Calculated properties

Task: estimate the DFT-HSE06 result for a (010)-oriented surface of CsKPt2O4 (No. 38) (12.7 Å thick layer).
Answer: density of states within about 0.2 eV of the Fermi level 0.410 states/eV per atom

Task: estimate the DFT-HSE06 result for a (010)-oriented surface of ordered Ba0.5Ca0.5O (No. 62) (3.7 Å thick layer).
Answer: electron affinity 0.79 eV

Task: estimate the DFT-r2SCAN result for FeNi3B2 (No. 5).
Answer: density of states within about 0.4 eV of the Fermi level 0.558 states/eV per atom, spin polarisation near the Fermi level -32.96 % and largest spin moment on one atom 2.612 μB

Task: estimate the BEEF-vdW result for a neutral C vacancy in Ti3CAsN (P-3m1) (48-atom cell).
Answer: density of states within about 0.4 eV of the Fermi level 0.451 states/eV per atom

Task: estimate the AM05 result for a (010)-oriented surface of double perovskite calcium magnesium tungstate (11.1 Å thick layer).
Answer: electron affinity 2.85 eV

Task: estimate the DFT-PBEsol result for Tl2CdGeSe4 (No. 121).
Answer: volume 26.3 Å³/atom

Q: What does DFT-PBEsol give for YZr5N6 (No. 12)?
A: The density of states within about 0.4 eV of the Fermi level is 0.302 states/eV per atom.

Task: estimate the DFT (LDA) result for the (001) surface of Ti6CoCu5 (C2/m) (6.3 Å film).
Answer: net moment 0.20 μB/atom